Simulation summary

Within r2SCAN meta-GGA, Y6Zn3AlGa2 in Immm is found to have a mean distance from Ga to its 8 nearest neighbours of 3.084 Å.